Hf4ZrN5 [I4/mmm] / LDA (remark: doubtful: it includes the strain energy of another functional's geometry) / formation energy: -2.41 eV/atom
TiCrBr3Cl3, sheet / PET-OMat-S (machine-learned potential) / formation energy: -1.37 eV/atom
SrCu2O3 [Cmmm] / WC (remark: doubtful: it includes the strain energy of another functional's geometry) / formation energy: -1.40 eV/atom
orthorhombic ordered In₀.₅Al₀.₂₅Ga₀.₂₅As₀.₂₅Sb₀.₇₅ [Amm2] / PBE+D3(BJ) / formation energy: -0.09 eV/atom
tetragonal MnAuZn₂ [P4/mmm] / PET-OMat-S (machine-learned potential) / formation energy: -0.09 eV/atom
monoclinic ordered Cd₀.₅Zn₀.₅Se₀.₃₇₅Te₀.₆₂₅ [Pm] / MS2 (remark: doubtful: it includes the strain energy of another functional's geometry) / formation energy: -0.46 eV/atom
monoclinic Ni₃Al₄ [C2/m] / RPBE (remark: doubtful: it includes the strain energy of another functional's geometry) / formation energy: -0.49 eV/atom
rhombohedral ordered Sn₀.₅Ge₀.₅Se₀.₅Te₀.₅ [R3m] / PBEsol / formation energy: -0.26 eV/atom
α-GeSe, 2D form, 1 layer / PET-OMAD-S (machine-learned potential) (remark: doubtful: it includes the strain energy of another functional's geometry) / formation energy: -0.17 eV/atom
3R-MoSSe [R3m] / rev-vdW-DF2 / formation energy: -0.87 eV/atom
hexagonal ReFe₃ [P6₃/mmc] / PBE (remark: doubtful: it includes the strain energy of another functional's geometry) / formation energy: 0.00 eV/atom
HfSeTe [P3m1], sheet, 1 layer / PET-MAD-S 1.6 (machine-learned potential) (remark: doubtful: it includes the strain energy of another functional's geometry) / formation energy: -1.24 eV/atom
Hf2ZrSnSe8, sheet / r2SCAN / formation energy: -1.23 eV/atom
cubic Cs₂PbGeI₆ [Fm-3m] / PBE (remark: doubtful: it includes the strain energy of another functional's geometry) / formation energy: -1.07 eV/atom
β-GaSe / PET-OMAD-S (machine-learned potential) (remark: doubtful: it includes the strain energy of another functional's geometry) / formation energy: -0.55 eV/atom; vs experimental value: GaSe (phase not stated): formation enthalpy = -146.4 kJ/mol (298 K)
tetragonal Sr₄Zr₃SnO₁₂ [P4/m] / SevenNet-0+D3(BJ) (machine-learned potential) / formation energy: -3.12 eV/atom
cubic ordered Si₀.₅Sn₀.₃₇₅Ge₀.₁₂₅ [P-43m] / PET-OMAD-S (machine-learned potential) / formation energy: 0.13 eV/atom
monoclinic CoNiGeSi [P2₁/m] / PBEsol / formation energy: -0.47 eV/atom
GaInO3 [R-3] / LDA (remark: doubtful: it includes the strain energy of another functional's geometry) / formation energy: -2.02 eV/atom
In4TeSeS2 [Pm] / PET-OMat-S (machine-learned potential) (remark: doubtful: it includes the strain energy of another functional's geometry) / formation energy: -0.46 eV/atom
B2 W₀.₅Mo₀.₅ [Pm-3m] / PET-MAD-S 1.6 (machine-learned potential) / formation energy: 0.00 eV/atom
trigonal InAl₂P₃ [P3m1] / PBE (remark: doubtful: it includes the strain energy of another functional's geometry) / formation energy: -0.46 eV/atom
InAl2P2As [P3m1] / PBEsol / formation energy: -0.39 eV/atom
orthorhombic ordered Sr₀.₅Ca₂.₅Sn₀.₅Ge₀.₅O [Amm2] / PBEsol / formation energy: -1.63 eV/atom
orthorhombic LiAg₃O₂ [Ibam] / PBE / formation energy: -0.60 eV/atom
3R-TaS₂, 2D form, 1 layer / PET-OMAD-S (machine-learned potential) (remark: doubtful: it includes the strain energy of another functional's geometry) / formation energy: -1.11 eV/atom
tetragonal GeZrO₄ [P4/nbm] / vdW-DF-C09 (remark: doubtful: it includes the strain energy of another functional's geometry) / formation energy: -2.76 eV/atom
orthorhombic CdSn₅O₆ [Pmm2] / PBE+D3(BJ) / formation energy: -1.24 eV/atom
monoclinic TiPtSTe₃ [Pm], 2D form, 1 layer / LDA (remark: doubtful: it includes the strain energy of another functional's geometry) / formation energy: -0.60 eV/atom
Nb2Br5Cl3 [Cm] / PBE+D3(BJ) / formation energy: -1.22 eV/atom
monoclinic ordered InP₀.₆As₀.₄ [Cm] / r2SCAN (remark: doubtful: it includes the strain energy of another functional's geometry) / formation energy: -0.38 eV/atom
monoclinic PbSn [Cm] / vdW-DF-C09 / formation energy: 0.21 eV/atom